Calculated properties

cleavage of iodine from surface-bound AlF2I, with AlF2 and I both staying adsorbed, on Al3Ta(110) terminated by aluminum
functional: harmonic transition-state theory on RPBE//rev-vdW-DF2
base-10 logarithm of the forward reaction rate constant in s⁻¹ at 200 °C: 7.4
base-10 logarithm of the forward reaction rate constant in s⁻¹ at 300 °C: 8.3
base-10 logarithm of the forward reaction rate constant in s⁻¹ at 400 °C: 9.0
log10 of the reverse rate constant in s⁻¹ at 300 °C, per site at unit coverages: 11.1
log₁₀ of the surface reaction probability per collision from the gas phase at 300 °C: 0.0

dissociation of adsorbed CH2OH into adsorbed CHOH and H on the Co/Si-terminated CoSi(100) surface
functional: harmonic transition-state theory on r2SCAN+rVV10//rev-vdW-DF2
remark: the same calculation in rev-vdW-DF2 missed its lab check on barriers; the slab's lower magnetic state isn't used
base-10 logarithm of the forward reaction rate constant in s⁻¹ at 200 °C: 8.7
base-10 logarithm of the forward reaction rate constant in s⁻¹ at 300 °C: 9.5
base-10 logarithm of the forward reaction rate constant in s⁻¹ at 400 °C: 10.1
log10 of the reverse rate constant in s⁻¹ at 300 °C, per site at unit coverages: 10.7

the reaction Mo(NH2)I4* → Mo(NH2)I3* + I* on Mo/N-terminated β-Mo2N(001)
functional: harmonic transition-state theory on r2SCAN+rVV10//rev-vdW-DF2
remark: the same calculation in rev-vdW-DF2 missed its lab check on barriers; may include the slab's own magnetism; no saddle, as the path falls straight to the products
base-10 logarithm of the forward reaction rate constant in s⁻¹ at 200 °C: 13.0
base-10 logarithm of the forward reaction rate constant in s⁻¹ at 300 °C: 13.1
base-10 logarithm of the forward reaction rate constant in s⁻¹ at 400 °C: 13.1

formation of Al(CH3CH(CH3)O)I* and I* from Al(CH3CH(CH3)O)I2* on the Al-terminated (110) facet of γ-phase TiAl
functional: harmonic transition-state theory on optB88-vdW//rev-vdW-DF2
remark: the same calculation in rev-vdW-DF2 missed its lab check on barriers
base-10 logarithm of the forward reaction rate constant in s⁻¹ at 200 °C: 11.5
base-10 logarithm of the forward reaction rate constant in s⁻¹ at 300 °C: 11.6
base-10 logarithm of the forward reaction rate constant in s⁻¹ at 400 °C: 11.8
log10 of the reverse rate constant in s⁻¹ at 300 °C, per site at unit coverages: 12.8
log₁₀ of the surface reaction probability per collision from the gas phase at 300 °C: 0.0

transfer of C6H6 from adsorbed Ru(C6H6) to the Ru(10-15) surface, leaving a Ru adatom
functional: harmonic transition-state theory on optB88-vdW//rev-vdW-DF2
remark: the same calculation in rev-vdW-DF2 missed its lab check on barriers
base-10 logarithm of the forward reaction rate constant in s⁻¹ at 200 °C: 3.6
base-10 logarithm of the forward reaction rate constant in s⁻¹ at 300 °C: 5.2
base-10 logarithm of the forward reaction rate constant in s⁻¹ at 400 °C: 6.2
log10 of the reverse rate constant in s⁻¹ at 300 °C, per site at unit coverages: 6.7

loss of one Cl atom from adsorbed RhCl(CO)2 to the Rh(111) surface, leaving Rh(CO)2* and Cl*, at a chlorine precoverage of 3.0 atoms per nm², A = 1.01 nm²
functional: harmonic transition-state theory on rev-vdW-DF2
remark: this method missed its lab check on clean surfaces' barriers; may be too fast, as any rise to the separated fragments isn't counted
base-10 logarithm of the forward reaction rate constant in s⁻¹ at 200 °C: 7.8
base-10 logarithm of the forward reaction rate constant in s⁻¹ at 300 °C: 8.6
base-10 logarithm of the forward reaction rate constant in s⁻¹ at 400 °C: 9.2
decadic logarithm of the reactive sticking coefficient at 300 °C in the absence of blocking by the layer: 0.0

CCCHCHCCO* fragmentation step giving CCHCHCC* + CO* on an Mo(111) slab
functional: harmonic transition-state theory on r2SCAN+rVV10//rev-vdW-DF2
remark: the same calculation in rev-vdW-DF2 missed its lab check on barriers; the saddle has no imaginary mode on a rigid slab
base-10 logarithm of the forward reaction rate constant in s⁻¹ at 200 °C: 5.5
base-10 logarithm of the forward reaction rate constant in s⁻¹ at 300 °C: 6.9
base-10 logarithm of the forward reaction rate constant in s⁻¹ at 400 °C: 7.9

reaction Hf(N(CH3)2)2(NH)* → Hf(N(CH3)2)2* + NH* on Hf/N-terminated HfN(100)
functional: harmonic transition-state theory on rev-vdW-DF2
remark: this method missed its lab check on barriers; the program warned about an electronic state
base-10 logarithm of the forward reaction rate constant in s⁻¹ at 200 °C: -8.2
base-10 logarithm of the forward reaction rate constant in s⁻¹ at 300 °C: -4.5
base-10 logarithm of the forward reaction rate constant in s⁻¹ at 400 °C: -1.8
log10 of the reverse rate constant in s⁻¹ at 300 °C, per site at unit coverages: 8.2

cyclo[CCCHCHCHCH]* → CCHCHCHCHC* on Ir(111)
functional: harmonic transition-state theory on r2SCAN+rVV10//rev-vdW-DF2
remark: the same calculation in rev-vdW-DF2 missed its lab check on barriers
base-10 logarithm of the forward reaction rate constant in s⁻¹ at 200 °C: 2.9
base-10 logarithm of the forward reaction rate constant in s⁻¹ at 300 °C: 4.7
base-10 logarithm of the forward reaction rate constant in s⁻¹ at 400 °C: 6.1
lg(k_rev/s⁻¹) at 300 °C: -1.9

the reaction Ni(dmap)2* → Ni(dmap)* + dmap* on Si-terminated NiSi2(111), dmap: 1-dimethylamino-2-propoxide
functional: harmonic transition-state theory on rev-vdW-DF2
remark: this method missed its lab check on barriers
base-10 logarithm of the forward reaction rate constant in s⁻¹ at 200 °C: 6.1
base-10 logarithm of the forward reaction rate constant in s⁻¹ at 300 °C: 7.3
base-10 logarithm of the forward reaction rate constant in s⁻¹ at 400 °C: 8.2
log10 of the reverse rate constant in s⁻¹ at 300 °C, per site at unit coverages: -23.0
log₁₀ of the surface reaction probability per collision from the gas phase at 300 °C: 0.0

surface reaction HCHO_ads → CH2_ads + O_ads on single-crystal W(110)
functional: harmonic transition-state theory on rev-vdW-DF2
remark: this method missed its lab check on barriers
base-10 logarithm of the forward reaction rate constant in s⁻¹ at 200 °C: 10.3
base-10 logarithm of the forward reaction rate constant in s⁻¹ at 300 °C: 10.8
base-10 logarithm of the forward reaction rate constant in s⁻¹ at 400 °C: 11.2
log10 of the reverse rate constant in s⁻¹ at 300 °C, per site at unit coverages: -4.8
log₁₀ of the surface reaction probability per collision from the gas phase at 300 °C: 0.0

dissociation of adsorbed AlCl3F into adsorbed AlCl3 and F on the Al/Rh-terminated RhAl(110) surface
functional: harmonic transition-state theory on optB88-vdW//rev-vdW-DF2
remark: the same calculation in rev-vdW-DF2 missed its lab check on barriers; only an estimate, as no saddle converged
base-10 logarithm of the forward reaction rate constant in s⁻¹ at 200 °C: -1.4
base-10 logarithm of the forward reaction rate constant in s⁻¹ at 300 °C: 1.1
base-10 logarithm of the forward reaction rate constant in s⁻¹ at 400 °C: 2.8
log10 of the reverse rate constant in s⁻¹ at 300 °C, per site at unit coverages: 4.4

the reaction Co(iPr-amd)2* + O* → Co(iPr-amd)* + CH3CH(CH3)NC(CH3)(O)NCH(CH3)CH3* on Co(0001), iPr-amd: N,N'-diisopropylacetamidinate
functional: harmonic transition-state theory on RPBE//rev-vdW-DF2
remark: the barrier may be far too high, as the path may not begin at the reactant's lowest pose; only an estimate, as no saddle converged
lg(kf/s⁻¹) at 200 °C, site-normalised, unit coverages: -31.1
lg(kf/s⁻¹) at 300 °C, site-normalised, unit coverages: -23.8
lg(kf/s⁻¹) at 400 °C, site-normalised, unit coverages: -18.7
log10 of the reverse rate constant in s⁻¹ at 300 °C, per site at unit coverages: -15.4

adsorbed Si3H8 + adsorbed I → adsorbed SiH3SiH2SiH2 + adsorbed HI on Si-terminated Mo3Si(110)
functional: harmonic transition-state theory on optB88-vdW//rev-vdW-DF2
remark: the same calculation in rev-vdW-DF2 missed its lab check on barriers
lg(kf/s⁻¹) at 200 °C, site-normalised, unit coverages: 0.2
lg(kf/s⁻¹) at 300 °C, site-normalised, unit coverages: 2.3
lg(kf/s⁻¹) at 400 °C, site-normalised, unit coverages: 3.9

SiH3SiH2(ads) → SiH3(ads) + SiH2(ads) on PtSi(011) with Si termination, axes b < a < c
functional: harmonic transition-state theory on optB88-vdW//rev-vdW-DF2
remark: the same calculation in rev-vdW-DF2 missed its lab check on barriers
base-10 logarithm of the forward reaction rate constant in s⁻¹ at 200 °C: 4.1
base-10 logarithm of the forward reaction rate constant in s⁻¹ at 300 °C: 5.5
base-10 logarithm of the forward reaction rate constant in s⁻¹ at 400 °C: 6.6
log10 of the reverse rate constant in s⁻¹ at 300 °C, per site at unit coverages: 2.7

reaction CuCl* + Al* → AlCl* + Cu* on Al-terminated θ-CuAl2(001)
functional: harmonic transition-state theory on r2SCAN+rVV10//rev-vdW-DF2
remark: the same calculation in rev-vdW-DF2 missed its lab check on barriers; the saddle is only one stage's, and another may be higher; DFT didn't follow the whole path
lg(kf/s⁻¹) at 200 °C, site-normalised, unit coverages: 6.6
lg(kf/s⁻¹) at 300 °C, site-normalised, unit coverages: 7.7
lg(kf/s⁻¹) at 400 °C, site-normalised, unit coverages: 8.5

HCl* + O* → OH* + Cl* on NbSi2 (10-12), Si-terminated surface
functional: harmonic transition-state theory on optB88-vdW//rev-vdW-DF2
remark: the same calculation in rev-vdW-DF2 missed its lab check on barriers; the surface itself rearranges
lg(kf/s⁻¹) at 200 °C, site-normalised, unit coverages: 10.7
lg(kf/s⁻¹) at 300 °C, site-normalised, unit coverages: 10.8
lg(kf/s⁻¹) at 400 °C, site-normalised, unit coverages: 10.9
log10 of the reverse rate constant in s⁻¹ at 300 °C, per site at unit coverages: 5.7

*H2O + *Cl → *HCl + *OH on the mixed Ni/Si-terminated NiSi(111) surface
functional: harmonic transition-state theory on optB88-vdW//rev-vdW-DF2
remark: the same calculation in rev-vdW-DF2 missed its lab check on barriers
lg(kf/s⁻¹) at 200 °C, site-normalised, unit coverages: 9.3
lg(kf/s⁻¹) at 300 °C, site-normalised, unit coverages: 9.8
lg(kf/s⁻¹) at 400 °C, site-normalised, unit coverages: 10.2
log10 of the reverse rate constant in s⁻¹ at 300 °C, per site at unit coverages: 11.4

elementary step C2H5* → C2H4* + H* on Si-terminated MoSi2(10-11) (hexagonal phase)
functional: harmonic transition-state theory on rev-vdW-DF2
remark: this method missed its lab check on barriers; the surface itself rearranges
base-10 logarithm of the forward reaction rate constant in s⁻¹ at 200 °C: -0.3
base-10 logarithm of the forward reaction rate constant in s⁻¹ at 300 °C: 1.9
base-10 logarithm of the forward reaction rate constant in s⁻¹ at 400 °C: 3.4
log10 of the reverse rate constant in s⁻¹ at 300 °C, per site at unit coverages: 0.8

the reaction SiH2Br* → SiHBr* + H* on Si/Ti-terminated C54-TiSi2(131) (axes a < b < c)
functional: harmonic transition-state theory on RPBE//rev-vdW-DF2
remark: the barrier may be too low, as DFT didn't follow the whole path
base-10 logarithm of the forward reaction rate constant in s⁻¹ at 200 °C: 9.4
base-10 logarithm of the forward reaction rate constant in s⁻¹ at 300 °C: 10.1
base-10 logarithm of the forward reaction rate constant in s⁻¹ at 400 °C: 10.6
log10 of the reverse rate constant in s⁻¹ at 300 °C, per site at unit coverages: 7.9

dissociation of adsorbed CH3CH2CHC into adsorbed CH3CHCHC and H on the Al/Sc-terminated Al3Sc(111) surface
functional: harmonic transition-state theory on r2SCAN+rVV10//rev-vdW-DF2
remark: the same calculation in rev-vdW-DF2 missed its lab check on barriers
base-10 logarithm of the forward reaction rate constant in s⁻¹ at 200 °C: 6.7
base-10 logarithm of the forward reaction rate constant in s⁻¹ at 300 °C: 7.7
base-10 logarithm of the forward reaction rate constant in s⁻¹ at 400 °C: 8.4
log10 of the reverse rate constant in s⁻¹ at 300 °C, per site at unit coverages: 8.9

the reaction CF3C(O)CC(CF)O* → CF2C(O)CC(CF)O* + F* on Cu(111)
functional: harmonic transition-state theory on rev-vdW-DF2
remark: this method missed its lab check on barriers
base-10 logarithm of the forward reaction rate constant in s⁻¹ at 200 °C: 4.9
base-10 logarithm of the forward reaction rate constant in s⁻¹ at 300 °C: 6.4
base-10 logarithm of the forward reaction rate constant in s⁻¹ at 400 °C: 7.4
log10 of the reverse rate constant in s⁻¹ at 300 °C, per site at unit coverages: 10.4

I atom transfer from adsorbed SiI2 to the Si-terminated (112) surface of tetragonal WSi2, leaving SiI*
functional: harmonic transition-state theory on RPBE//rev-vdW-DF2
remark: a pose with a barely broken bond is lower; the saddle is mainly another motion than the bond's breaking
base-10 logarithm of the forward reaction rate constant in s⁻¹ at 200 °C: 11.6
base-10 logarithm of the forward reaction rate constant in s⁻¹ at 300 °C: 11.7
base-10 logarithm of the forward reaction rate constant in s⁻¹ at 400 °C: 11.8

the reaction CHCCHCHCC* → CHCCH* + CHCC* on Si-terminated IrSi(011) (axes b < a < c)
functional: harmonic transition-state theory on r2SCAN+rVV10//rev-vdW-DF2
remark: the same calculation in rev-vdW-DF2 missed its lab check on barriers
base-10 logarithm of the forward reaction rate constant in s⁻¹ at 200 °C: -7.2
base-10 logarithm of the forward reaction rate constant in s⁻¹ at 300 °C: -3.5
base-10 logarithm of the forward reaction rate constant in s⁻¹ at 400 °C: -0.9
log10 of the reverse rate constant in s⁻¹ at 300 °C, per site at unit coverages: 2.7